SiH3N(CH3)2 adsorbed on Sc/Si-terminated ScSi(010) (axes c < a < b) by r²SCAN+rVV10//rev-vdW-DF2 (remark: the same calculation in rev-vdW-DF2 missed its lab check; some starts fell apart, so it may be short-lived) -> chemisorption or physisorption energy (negative if bound) -1.85 eV, ΔE_form (ref. CH4(g), NH3(g), SiH4(g), H2(g)) 0.00 eV
4H-silicon carbide, Ga_Si–S_C pair, 4H polytype, charge 0, spin 1/2, on the hexagonal site of C and the hexagonal site of Si, about C1 symmetry, nucleus: Si with 3 C at 1.84 Å and 1 S at 2.17 Å, 3.62 Å from the atom with the most spin by r²SCAN on HSE06 geometries (remark: may not be the lowest state of this charge; the cell is far too small for this state; sensitive to the k-mesh; the isotropic part lacks core polarization) -> Fermi-contact hyperfine coupling a for silicon-29 -17.2 MHz, ²⁹Si dipolar hyperfine coupling T (A∥ = a_iso + 2T) -8.12 MHz
regular Si-Si bond with added NH near the interface of SiO2 on Si(001), 0.2 Å deep in a-SiO2, measured from interface 2 by TASK (remark: one site in one model; shallow levels aren't counted; a lower structure may be missing) -> stable defect charge state q from VBM to CBM of Si 0.00 e
(001) surface of hydroxylated monoclinic ZrO2, 7.5 bridging OH groups per nm², following adsorption of 5.6 HF per nm², removal of one surface atom as ZrF4(g), 1.07 nm² slab cell by HSE06//r²SCAN+rVV10 (remark: not checked against measurements; a lower structure may exist; a rebuilt layer, which a real surface needn't reach; an upper bound) -> energy of removal at the most favourable site found, using surface ligands where any are needed 5.39 eV
gas-phase dissociative electron attachment e⁻ + Hf(iPr)(NMe2)3 → Hf(iPr)(NMe2)2 + NMe2⁻ by ωB97M-V//ωB97X-D3(BJ) (remark: not checked against measurements) -> Eth (thermochemical, 0 K) 3.86 eV
fluorinated wurtzite ZnO(10-10) with 11.9 F per nm², etch step HF(g) → F (on 3 Zn) + H (on 1 O), with the surface's O-Zn parted (HF splitting its H-F bond, starting over Zn and O), A_cell = 1.34 nm² by HSE06-D3(BJ)//r²SCAN+rVV10 (remark: not checked against measurements; a higher saddle may lie on the way; a lower path may exist; the saddle covers only a later part of the step; the surface is metastable, as it has a lower form) -> kinetic barrier from the starting point of the reaction pathway 0.06 eV, barrier height relative to the separated reactants -0.75 eV, Ea,overall (largest value of later-state energy minus earlier-state energy) 0.06 eV
one fluorine atom introduced into the amorphous W2C structure, single cell, highest saddle point on the lowest-barrier percolation path, W neighbors at 2.05, 2.05 and 2.06 Å by DFT (r2SCAN) (remark: a learned potential made the glass) -> QTAIM charge on F -0.82 e, approximate partial volume of F 11.8 Å³, maximum host-atom displacement (W atom) 0.42 Å
reaction SiN(CH3)2* → N(CH3)2* + Si* on Ru/Si-terminated CsCl-type RuSi(110) precovered with 14.4 Si per nm², slab cell with a surface area of 0.97 nm² by r²SCAN+rVV10//rev-vdW-DF2 (remark: not checked against measurements; the surface itself rearranges; an adsorbed state may be short-lived) -> surface reaction energy ΔE, each adsorbate in its own cell 0.19 eV
aqueous cleavage of the Ge-Ge bond of Ge(OGeH3)(GeH3)2-GeH3 (a cluster model of germanium under its native oxide) by HF, with 3 extra water molecules treated explicitly, 1 mol L⁻¹ etchant, direct pathway involving no adduct by ωB97M-V/SMD//B3LYP-D4 (remark: this method missed its lab check; the change with temperature is unreliable; ωB97M-V's barriers for Ge and SiGe are far above those from measured etch rates) -> ΔG‡ at 80 °C (maximum rise in G from the reactants or any prior minimum) 150.4 kJ mol⁻¹, log10(k_Eyring/s⁻¹) per bond at 80 °C with 1 mol/L etchant -9.4
gaseous Sr(OH), name: hydroxostrontium by binary-encounter-Bethe (BEB) theory on Hartree-Fock orbitals with an ωB97M-V threshold (remark: this method missed its lab check) -> maximum total EI cross section 7.40 Å²
reaction Ru(PhEt)(chd)* + O* → Ru(cyclo[CH2CHCHCHCHCH])(PhEt)* + OH* on Ru(10-15) precovered with 5.9 O per nm², 1.69 nm² cell, PhEt: ethylbenzene, chd: 1,3-cyclohexadiene by optB88-vdW//rev-vdW-DF2 (remark: the same calculation in rev-vdW-DF2 missed its lab check on clean surfaces' barriers; the barrier may be far too high, as the path may not begin at the reactant's lowest pose; the layer rearranges into a higher form than its reference, and a lower one may exist; the search may have missed a lower arrangement of the layer; a lower path, on which other bonds change too, may exist; the clean surface was searched harder than the layer; only an estimate, as no saddle converged; the clean surface's cell may differ in width) -> transition-state destabilisation relative to the clean surface, both energies referenced to the gas (positive = less stable) 2.56 eV
adlayer of Cp on Al/Cu-terminated η2-CuAl(001) (axes b < c < a), slab cell with a surface area of 1.48 nm² by optB88-vdW//rev-vdW-DF2 (remark: not checked against measurements) -> average formation energy per adsorbate at a coverage of 0.7 nm⁻², relative to gas-phase CH4 and H2 4.69 eV, average formation energy per adsorbate at a coverage of 1.4 nm⁻², relative to gas-phase CH4 and H2 4.75 eV, average formation energy per adsorbate at a coverage of 2.0 nm⁻², relative to gas-phase CH4 and H2 4.76 eV, average formation energy per adsorbate at a coverage of 2.7 nm⁻², relative to gas-phase CH4 and H2 4.78 eV, average formation energy per adsorbate at a coverage of 3.4 nm⁻², relative to gas-phase CH4 and H2 5.03 eV, average formation energy per adsorbate at a coverage of 4.1 nm⁻², relative to gas-phase CH4 and H2 5.16 eV
layered hexagonal AlN co-doped with 12.5 cat% Li and 12.5 cat% Ta, held flat, zero pressure, one Al36Li6Ta6N48 SQS by DFT (LDA) (remark: not checked against measurements) -> a-axis lattice parameter 3.333 Å, lattice constant c 4.186 Å
Si on Hf's site near the interface of monoclinic HfO2(001) on amorphous SiO2, 0.4 Å into the monoclinic HfO2 from interface 2, at a site bonded to 7 O by DFT (r2SCAN) (remark: one site in one model; involves a charge at which the stack's own anions bond to each other; the same calculation in HSE06 missed its lab check) -> trap level Et(+2/0) above EV of monoclinic HfO2 0.47 eV
Si(110) surface with all other sites capped by H, band of the Si-H stretch of SiH3 bonded to Si (2 modes per cell) at the reacting site after the step Si2H6(g) → Si2H5* + H* (at two bonded surface atoms (bare Si and bare Ge)), 1.3 nm² per periodic cell by rev-vdW-DF2 (remark: the product may have lower forms) -> intensity-weighted ⟨ν̃_harm⟩ 2137 1/cm
rearranged form of amorphous InGaZnO4 with OH, after adsorbing 5.2 HCl per nm², removal of one surface atom as ZnCl2(g), 1.16 nm² cell by rev-vdW-DF2//r²SCAN+rVV10 (remark: not checked against measurements; a rebuilt layer, which a real surface needn't reach; an upper bound; one patch of a glass that a learned potential made) -> energy of removal at the most favourable site found, using surface ligands where any are needed 2.33 eV